gas-phase bond fission of NbF₂ yielding NbF + F | CCSD(T)//ωB97X-D3(BJ) (remark: not checked against measurements) | bond dissociation energy at 0 K 6.72 eV
gas-phase bond fission of WF₅(NCO) yielding WF₄(NCO) + F | ωB97M-V//ωB97X-D3(BJ) (remark: not checked against measurements) | bond dissociation energy at 0 K 4.68 eV
unimolecular gas-phase decomposition of Ir(CO)(PH₃) to Ir(PH₃) + CO | PBE0-D3(BJ)//ωB97X-D3(BJ) (remark: not checked against measurements) | bond dissociation energy at 0 K 2.58 eV
gas-phase bond fission of SnBrI₂ yielding SnI₂ + Br | r2SCAN-D4//ωB97X-D3(BJ) (remark: not checked against measurements) | bond dissociation energy at 0 K 1.79 eV
gas-phase dissociation Mo(iPrCp)H → Mo(iPrCp) + H | B2GP-PLYP-D3(BJ)//ωB97X-D3(BJ) (remark: not checked against measurements; a ground state's spin is unsure) | bond dissociation energy at 0 K 3.25 eV
gas-phase bond fission of N₂H₄ yielding N₂H₃ + H, parent molecule: hydrazine | CCSD(T)//ωB97X-D3(BJ) (remark: not checked against measurements) | bond dissociation energy at 0 K 3.46 eV
gas-phase dissociation RhMeCl2 → RhMeCl + Cl | CCSD(T)//ωB97X-D3(BJ) (remark: not checked against measurements; a ground state's spin is unsure) | bond dissociation energy at 0 K 3.02 eV
gas-phase dissociation Ru(allyl)I(CO)2 → Ru(allyl)I(CO) + CO | r2SCAN-D4//ωB97X-D3(BJ) (remark: not checked against measurements) | bond dissociation energy at 0 K 1.51 eV
unimolecular gas-phase decomposition of SiH₂(CO) to SiH₂ + CO | PBE0-D3(BJ)//ωB97X-D3(BJ) (remark: not checked against measurements) | bond dissociation energy at 0 K 1.35 eV
gas-phase dissociation AlH(SMe) → Al(SMe) + H | CCSD(T)//ωB97X-D3(BJ) (remark: not checked against measurements) | bond dissociation energy at 0 K 1.79 eV
gas-phase dissociation SiH2(OtBu) → SiH(OtBu) + H | ωB97M-V//ωB97X-D3(BJ) (remark: not checked against measurements) | bond dissociation energy at 0 K 2.19 eV
gas-phase bond fission of MoO₂H₂ yielding MoO₂H + H | B2GP-PLYP-D3(BJ)//ωB97X-D3(BJ) (remark: not checked against measurements) | bond dissociation energy at 0 K 3.00 eV
gas-phase dissociation Ta(NtBu)F2 → TaF2 + NtBu | PBE0-D3(BJ)//ωB97X-D3(BJ) (remark: not checked against measurements; a ground state's spin is unsure) | bond dissociation energy at 0 K 5.82 eV
gas-phase dissociation SiMe2(OSiMe3)2 → (CH3)2SiOSi(CH3)2OSi(CH3)3 + CH3, parent molecule: octamethyltrisiloxane | ωB97M-V//ωB97X-D3(BJ) (remark: not checked against measurements) | bond dissociation energy at 0 K 4.10 eV
the gas-phase dissociation Ni(C2H4)(CO) → Ni(CO) + C2H4 | CCSD(T)//ωB97X-D3(BJ) (remark: not checked against measurements; some of this molecule's thresholds have a large triples correction) | bond dissociation energy at 0 K 1.69 eV
the gas-phase dissociation SnCl2I → SnClI + Cl | ωB97M-V//ωB97X-D3(BJ) (remark: not checked against measurements) | bond dissociation energy at 0 K 2.01 eV
the gas-phase dissociation HfH2Cl → HfHCl + H | ωB97M-V//ωB97X-D3(BJ) (remark: not checked against measurements; spin-contaminated) | bond dissociation energy at 0 K 3.09 eV
the gas-phase dissociation B(allyl)Me2 → BMe2 + allyl | r2SCAN-D4//ωB97X-D3(BJ) (remark: not checked against measurements) | bond dissociation energy at 0 K 3.32 eV
gas-phase bond fission of IrCl(PF₃) yielding Ir(PF₃) + Cl | ωB97M-V//ωB97X-D3(BJ) (remark: not checked against measurements) | bond dissociation energy at 0 K 3.44 eV
the gas-phase dissociation SiMe3(OCH2CF3) → SiMe2(OCH2CF3) + CH3 | ωB97M-V//ωB97X-D3(BJ) (remark: not checked against measurements) | bond dissociation energy at 0 K 4.08 eV
the gas-phase dissociation Ta(NtBu)(NMe2) → Ta(NMe2) + NtBu | B2GP-PLYP-D3(BJ)//ωB97X-D3(BJ) (remark: not checked against measurements; spin-contaminated) | bond dissociation energy at 0 K 6.28 eV
gas-phase dissociation Si(OH)(OtBu) → Si(OH) + OtBu | r2SCAN-D4//ωB97X-D3(BJ) (remark: not checked against measurements) | bond dissociation energy at 0 K 4.62 eV
the gas-phase dissociation CFBrI → CFI + Br | r2SCAN-D4//ωB97X-D3(BJ) (remark: not checked against measurements) | bond dissociation energy at 0 K 2.29 eV
the gas-phase dissociation MoCl2(OMe) → MoCl2 + OCH3 | PBE0-D3(BJ)//ωB97X-D3(BJ) (remark: not checked against measurements) | bond dissociation energy at 0 K 3.72 eV
the gas-phase dissociation CoMe(CO)2 → CoMe(CO) + CO | ωB97M-V//ωB97X-D3(BJ) (remark: not checked against measurements) | bond dissociation energy at 0 K 0.75 eV
the gas-phase dissociation Zr(NMe2)(OH)3 → Zr(OH)3 + NMe2 | PBE0-D3(BJ)//ωB97X-D3(BJ) (remark: not checked against measurements) | bond dissociation energy at 0 K 3.55 eV
gas-phase bond fission of SnOI yielding SnO + I | ωB97M-V//ωB97X-D3(BJ) (remark: not checked against measurements) | bond dissociation energy at 0 K 0.76 eV
the gas-phase dissociation Mo(NtBu)2(OH) → Mo(NtBu)2 + OH | r2SCAN-D4//ωB97X-D3(BJ) (remark: not checked against measurements; a ground state's spin is unsure) | bond dissociation energy at 0 K 4.78 eV
unimolecular gas-phase decomposition of Al(CF₃)Cl to AlCl + CF₃ | ωB97M-V//ωB97X-D3(BJ) (remark: not checked against measurements) | bond dissociation energy at 0 K 1.18 eV
gas-phase dissociation GaMe2(NCO) → GaMe(NCO) + CH3 | B2GP-PLYP-D3(BJ)//ωB97X-D3(BJ) (remark: not checked against measurements) | bond dissociation energy at 0 K 3.18 eV
gas-phase bond fission of MnOBr yielding MnO + Br | r2SCAN-D4//ωB97X-D3(BJ) (remark: not checked against measurements) | bond dissociation energy at 0 K 2.95 eV
gas-phase dissociation Mo(NtBu)(NMe2)2 → Mo(NMe2)2 + NtBu | ωB97M-V//ωB97X-D3(BJ) (remark: not checked against measurements; a ground state's spin is unsure) | bond dissociation energy at 0 K 4.61 eV